First-principles data

HSE06 (partly with r2SCAN force constants) + T-matrix and Boltzmann transport predicts that the zinc interstitial (Zn<sub>i</sub>) in 3C-carborundum (defect charge +2, concentration 1e20 cm⁻³, carrier-phonon scattering not included) (remark: the same calculation in r2SCAN missed its lab check on dopants that give free carriers; the defect's scattering is probably a little low; may not be converged in the phonon mesh) has a lattice thermal conductivity κ<sub>L</sub> at room temperature with the defect modeled as a massless force-constant perturbation of 310 W/m-K.
PBEsol (partly with r2SCAN force constants) + T-matrix and Boltzmann transport gives As on In's site in ZnInGaO4 (R3m) (ordered model, charge +2, no free-carrier scattering, averaged over directions) (remark: the same calculation in r2SCAN missed its lab check on dopants that give free carriers; the defect's scattering is probably a little low; the real, disordered material conducts heat much less well) a κ<sub>lat</sub>(300 K) at a defect concentration of 1×10¹⁷ cm⁻³ of 23.2 W/m-K, a 300 K lattice thermal conductivity at a defect density of 1E18 cm-3 of 23.2 W/m-K, a κ<sub>lat</sub>(300 K) at a defect concentration of 1×10¹⁹ cm⁻³ of 22.8 W/m-K, a k<sub>ph</sub> (300 K, defect conc. 1e20 cm⁻³) of 20.1 W/m-K and a κ<sub>L</sub> at room temperature with 1 × 10²¹ defects/cm³ of 12.7 W/m-K.
HSE06 (partly with r2SCAN force constants) + T-matrix and Boltzmann transport gives fluorine on the phosphorus site (FP) in cubic boron monophosphide (defect charge +1, spin moment 1 μ<sub>B</sub>, off-site F configuration, n<sub>def</sub> = 1×10²⁰ cm⁻³, scattering by free carriers excluded) (remark: the same calculation in r2SCAN missed its lab check on dopants that give free carriers; leaves out scattering by the defect's spin or reorientation; from a small supercell, whose images affect the defect strongly) a κ<sub>lat</sub> at room temperature with the defects modeled as pure mass disorder of 454 W/m-K and a κ<sub>L</sub> (300 K, defect IFC perturbation only) of 131 W/m-K.
HSE06 (partly with r2SCAN force constants) + T-matrix and Boltzmann transport gives platinum on the tin site (PtSn) in rutile stannic oxide (P4<sub>2</sub>/mnm) (neutral defect, directionally averaged) (remark: the same calculation in r2SCAN missed its lab check) a κ<sub>lat</sub>(300 K) at a defect concentration of 1×10¹⁷ cm⁻³ of 47.7 W/m-K, a 300 K lattice thermal conductivity at a defect density of 1E18 cm-3 of 47.7 W/m-K, a κ<sub>lat</sub>(300 K) at a defect concentration of 1×10¹⁹ cm⁻³ of 47.1 W/m-K, a k<sub>ph</sub> (300 K, defect conc. 1e20 cm⁻³) of 42.7 W/m-K and a κ<sub>L</sub> at room temperature with 1 × 10²¹ defects/cm³ of 26.0 W/m-K.
r2SCAN + T-matrix and Boltzmann transport predicts that iron on the indium site (FeIn) in zinc blende indium(III) arsenide (F-43m) (neutral defect with 5 unpaired electrons, concentration 1 × 10²⁰ cm⁻³) (remark: this method missed its lab check; leaves out scattering by the defect's spin or reorientation; the host's gap nearly or wholly closes in this functional) has a lattice thermal conductivity (T = 300 K, boundary mean free path Λ<sub>b</sub> = 20 nm) of 2.93 W/m-K, a lattice thermal conductivity (T = 300 K, boundary mean free path Λ<sub>b</sub> = 100 nm) of 6.23 W/m-K and a lattice thermal conductivity (T = 300 K, boundary mean free path Λ<sub>b</sub> = 1000 nm) of 12.5 W/m-K.
r2SCAN + T-matrix and Boltzmann transport gives the hydrogen interstitial (H<sub>i</sub>) in wurtzite aluminium nitride (P6<sub>3</sub>mc) (q = -1, without phonon-carrier scattering, orientational average) (remark: this method missed its lab check on dopants that give free carriers; the defect's scattering is probably a little low) a κ<sub>lat</sub>(300 K) at a defect concentration of 1×10¹⁷ cm⁻³ of 344 W/m-K, a 300 K lattice thermal conductivity at a defect density of 1E18 cm-3 of 343 W/m-K, a κ<sub>lat</sub>(300 K) at a defect concentration of 1×10¹⁹ cm⁻³ of 333 W/m-K, a k<sub>ph</sub> (300 K, defect conc. 1e20 cm⁻³) of 267 W/m-K and a κ<sub>L</sub> at room temperature with 1 × 10²¹ defects/cm³ of 127 W/m-K.
HSE06 (partly with r2SCAN force constants) + T-matrix and Boltzmann transport predicts that an aluminum substitutional (AlC) in diamond (carbon) (q = +1, 2 unpaired spins, without phonon-carrier scattering) (remark: the same calculation in r2SCAN missed its lab check on dopants that give free carriers; leaves out scattering by the defect's spin or reorientation; rough, as its spin state depends on the k-points) has a κ<sub>lat</sub>(300 K) at a defect concentration of 1×10¹⁷ cm⁻³ of 2590 W/m-K, a 300 K lattice thermal conductivity at a defect density of 1E18 cm-3 of 2410 W/m-K, a κ<sub>lat</sub>(300 K) at a defect concentration of 1×10¹⁹ cm⁻³ of 1660 W/m-K, a k<sub>ph</sub> (300 K, defect conc. 1e20 cm⁻³) of 702 W/m-K and a κ<sub>L</sub> at room temperature with 1 × 10²¹ defects/cm³ of 252 W/m-K.
r2SCAN + T-matrix and Boltzmann transport gives H on O's site in α-Al2O3 (R-3c) (charge -1, H relaxed off the site, like an interstitial beside a vacancy, no free-carrier scattering, averaged over directions) (remark: this method missed its lab check on dopants that give free carriers; the defect's scattering is probably a little low) a κ<sub>lat</sub>(300 K) at a defect concentration of 1×10¹⁷ cm⁻³ of 39.5 W/m-K, a 300 K lattice thermal conductivity at a defect density of 1E18 cm-3 of 39.4 W/m-K, a κ<sub>lat</sub>(300 K) at a defect concentration of 1×10¹⁹ cm⁻³ of 38.0 W/m-K, a k<sub>ph</sub> (300 K, defect conc. 1e20 cm⁻³) of 30.0 W/m-K and a κ<sub>L</sub> at room temperature with 1 × 10²¹ defects/cm³ of 15.0 W/m-K.
PBEsol (partly with r2SCAN force constants) + T-matrix and Boltzmann transport gives nitrogen on the oxygen site (NO) in cubic indium sesquioxide (defect charge +3, 2S = 2, N in a relaxed off-centre position, n<sub>def</sub> = 1×10²⁰ cm⁻³, phonon-carrier scattering not included) (remark: the same calculation in r2SCAN missed its lab check on dopants that give free carriers; leaves out scattering by the defect's spin or reorientation; rough, as an atom is too loosely held to be harmonic) a κ<sub>lat</sub> at room temperature with the defects modeled as pure mass disorder of 12.8 W/m-K.
PBEsol (partly with r2SCAN force constants) + T-matrix and Boltzmann transport gives zinc on the silicon site (ZnSi) in beta-trisilicon tetranitride (defect charge -2, concentration 1e20 cm⁻³, carrier-phonon scattering not included) (remark: the same calculation in r2SCAN missed its lab check on dopants that give free carriers; the defect's scattering is probably a little low; may not be converged in the phonon mesh; this method makes the pure crystal's conductivity far too high) a κ<sub>lat</sub> perpendicular to c at room temperature of 51.3 W/m-K and a c-axis lattice thermal conductivity κ<sub>L</sub> at room temperature of 91.0 W/m-K.
HSE06 (partly with r2SCAN force constants) + T-matrix and Boltzmann transport predicts that molybdenum on the indium site (MoIn) in cubic indium(III) phosphide (F-43m) (defect density 1e20 cm-3, +1 charge state, 2 unpaired spins, electron-phonon scattering not included) (remark: the same calculation in r2SCAN missed its lab check on dopants that give free carriers; the defect's scattering is probably a little low; leaves out scattering by the defect's spin or reorientation) has a lattice thermal conductivity (T = 300 K, boundary mean free path Λ<sub>b</sub> = 20 nm) of 4.26 W/m-K, a lattice thermal conductivity (T = 300 K, boundary mean free path Λ<sub>b</sub> = 100 nm) of 10.3 W/m-K and a lattice thermal conductivity (T = 300 K, boundary mean free path Λ<sub>b</sub> = 1000 nm) of 23.4 W/m-K.
r2SCAN + T-matrix and Boltzmann transport gives the hydrogen interstitial (H<sub>i</sub>) in diamond cubic elemental silicon (Fd-3m) (defect charge -1, concentration 1e20 cm⁻³, carrier-phonon scattering not included) (remark: this method missed its lab check on dopants that give free carriers) a lattice thermal conductivity (T = 300 K, boundary mean free path Λ<sub>b</sub> = 20 nm) of 15.2 W/m-K, a lattice thermal conductivity (T = 300 K, boundary mean free path Λ<sub>b</sub> = 100 nm) of 33.5 W/m-K and a lattice thermal conductivity (T = 300 K, boundary mean free path Λ<sub>b</sub> = 1000 nm) of 63.9 W/m-K.
HSE06 (partly with r2SCAN force constants) + T-matrix and Boltzmann transport gives a sulfur substitutional (SGe) in diamond-cubic germanium (charge-neutral) (remark: the same calculation in r2SCAN missed its lab check; rough, as its electronic state depends on the k-points; the force constants are rough) a κ<sub>lat</sub>(300 K) at a defect concentration of 1×10¹⁷ cm⁻³ of 66.4 W/m-K, a 300 K lattice thermal conductivity at a defect density of 1E18 cm-3 of 65.3 W/m-K, a κ<sub>lat</sub>(300 K) at a defect concentration of 1×10¹⁹ cm⁻³ of 57.6 W/m-K, a k<sub>ph</sub> (300 K, defect conc. 1e20 cm⁻³) of 34.5 W/m-K and a κ<sub>L</sub> at room temperature with 1 × 10²¹ defects/cm³ of 12.0 W/m-K.
r2SCAN + T-matrix and Boltzmann transport gives Hf on Si's site in zinc-blende GeSi (F-43m) (ordered model, neutral, 1e20 defects/cm³) (remark: this method missed its lab check; the real, disordered material conducts heat much less well) a lattice thermal conductivity (T = 300 K, boundary mean free path Λ<sub>b</sub> = 20 nm) of 6.95 W/m-K, a lattice thermal conductivity (T = 300 K, boundary mean free path Λ<sub>b</sub> = 100 nm) of 12.5 W/m-K and a lattice thermal conductivity (T = 300 K, boundary mean free path Λ<sub>b</sub> = 1000 nm) of 18.4 W/m-K.
PBEsol (partly with r2SCAN force constants) + T-matrix and Boltzmann transport predicts that tin on the zinc site (SnZn) in zincite (zinc(II) oxide) (defect charge +2, concentration 1e20 cm⁻³, carrier-phonon scattering not included) (remark: the same calculation in r2SCAN missed its lab check on dopants that give free carriers; the defect's scattering is probably a little low; the change in the bonds probably reaches beyond the atoms calculated) has a κ<sub>lat</sub> perpendicular to c at room temperature of 32.1 W/m-K and a c-axis lattice thermal conductivity κ<sub>L</sub> at room temperature of 32.4 W/m-K.
PBEsol (partly with r2SCAN force constants) + T-matrix and Boltzmann transport gives the carbon interstitial (C<sub>i</sub>) in c-boron monoarsenide (+1 charge state with 1 unpaired e⁻, excluding scattering by free carriers) (remark: the same calculation in r2SCAN missed its lab check on dopants that give free carriers; leaves out scattering by the defect's spin or reorientation; from a small supercell, whose images affect the defect strongly) a κ<sub>lat</sub>(300 K) at a defect concentration of 1×10¹⁷ cm⁻³ of 1240 W/m-K, a 300 K lattice thermal conductivity at a defect density of 1E18 cm-3 of 1080 W/m-K, a κ<sub>lat</sub>(300 K) at a defect concentration of 1×10¹⁹ cm⁻³ of 545 W/m-K, a k<sub>ph</sub> (300 K, defect conc. 1e20 cm⁻³) of 149 W/m-K and a κ<sub>L</sub> at room temperature with 1 × 10²¹ defects/cm³ of 45.8 W/m-K.
HSE06 (partly with r2SCAN force constants) + T-matrix and Boltzmann transport predicts that iron on the boron site (FeB) in c-boron nitride (defect charge +1, concentration 1e20 cm⁻³, carrier-phonon scattering not included) (remark: the same calculation in r2SCAN missed its lab check on dopants that give free carriers; from a small supercell, whose images affect the defect strongly) has a κ<sub>lat</sub> at room temperature with the defects modeled as pure mass disorder of 407 W/m-K.
PBEsol (partly with r2SCAN force constants) + T-matrix and Boltzmann transport predicts that carbon on the magnesium site (CMg) in periclase (magnesia) (Q = -2 e, N<sub>unpaired</sub> = 2, C shifted off the lattice site (quasi-interstitial with adjacent vacancy), free-carrier scattering omitted, N<sub>defect</sub> = 1 x 10^20 cm^-3) (remark: the same calculation in r2SCAN missed its lab check on dopants that give free carriers; the defect's scattering is probably a little low; leaves out scattering by the defect's spin or reorientation) has a κ<sub>L</sub> (300 K, defect IFC perturbation only) of 31.0 W/m-K.
r2SCAN + T-matrix and Boltzmann transport predicts that Be on Hf's site in monoclinic HfO2 (P21/c) (charge -2, Be relaxed off the site, like an interstitial beside a vacancy, no free-carrier scattering, 1e20 defects/cm³, averaged over directions) (remark: this method missed its lab check on dopants that give free carriers; the host's anharmonic force constants fit less well than usual) has a κ<sub>lat</sub> at room temperature with the defects modeled as pure mass disorder of 12.2 W/m-K.
r2SCAN + T-matrix and Boltzmann transport gives chlorine on the phosphorus site (ClP) in zinc blende gallium(III) phosphide (F-43m) (defect charge +2, concentration 1e20 cm⁻³, carrier-phonon scattering not included) (remark: this method missed its lab check on dopants that give free carriers; the defect's scattering is probably a little low) a lattice thermal conductivity (T = 300 K, boundary mean free path Λ<sub>b</sub> = 20 nm) of 5.95 W/m-K, a lattice thermal conductivity (T = 300 K, boundary mean free path Λ<sub>b</sub> = 100 nm) of 11.7 W/m-K and a lattice thermal conductivity (T = 300 K, boundary mean free path Λ<sub>b</sub> = 1000 nm) of 20.6 W/m-K.
HSE06 (partly with r2SCAN force constants) + T-matrix and Boltzmann transport gives gallium on the germanium site (GaGe) in tetragonal germanium oxide (-1 charge state, 1 × 10²⁰ defects per cm³, excluding scattering by free carriers, isotropic average) (remark: the same calculation in r2SCAN missed its lab check on dopants that give free carriers; the defect's scattering is probably a little low) a lattice thermal conductivity (T = 300 K, boundary mean free path Λ<sub>b</sub> = 20 nm) of 14.7 W/m-K, a lattice thermal conductivity (T = 300 K, boundary mean free path Λ<sub>b</sub> = 100 nm) of 26.6 W/m-K and a lattice thermal conductivity (T = 300 K, boundary mean free path Λ<sub>b</sub> = 1000 nm) of 40.8 W/m-K.
r2SCAN + T-matrix and Boltzmann transport gives phosphorus on the oxygen site (PO) in beta-gallia (3-coordinated O site shared by two Ga tetrahedra, net charge +1, phosphorus shifted off the lattice site, phonon–carrier scattering omitted, N<sub>defect</sub> = 1×10^20 cm^-3, orientation-averaged) (remark: this method missed its lab check on dopants that give free carriers) a κ<sub>lat</sub> at room temperature with the defects modeled as pure mass disorder of 18.5 W/m-K.
HSE06 (partly with r2SCAN force constants) + T-matrix and Boltzmann transport predicts that arsenic on the nitrogen site (AsN) in alpha-gallium(III) nitride (uncharged defects, concentration 1×10^20 cm^-3) (remark: the same calculation in r2SCAN missed its lab check) has a κ<sub>lat</sub> perpendicular to c at room temperature of 127 W/m-K and a c-axis lattice thermal conductivity κ<sub>L</sub> at room temperature of 126 W/m-K.
HSE06 (partly with r2SCAN force constants) + T-matrix and Boltzmann transport predicts that magnesium on the indium site (MgIn) in w-indium(III) nitride (-1 charge state, 1 × 10²⁰ defects per cm³, excluding scattering by free carriers, isotropic average) (remark: the same calculation in r2SCAN missed its lab check on dopants that give free carriers) has a κ<sub>lat</sub> at room temperature with the defects modeled as pure mass disorder of 77.8 W/m-K.